DFT results

| compound | symmetry | system | theory | remark | maximum zone-center phonon frequency (no LO-TO splitting) [1/cm] |
|---|---|---|---|---|---|
| IrNaK2H6 | Fm-3m | +1.6% equibiaxial strain in (110), other strain components zero | DFT-PBEsol | without LO-TO splitting | 2012 |